Simulation summary

When Mg substituting for In (4-fold site) in Ni3In7 (Im-3m) (1 in 28) is calculated with r²SCAN, the lattice parameter a is 9.173 Å, the mean dopant–neighbour distance over the 4 closest atoms is 2.685 Å and the relative change in volume per atom is -0.277 %.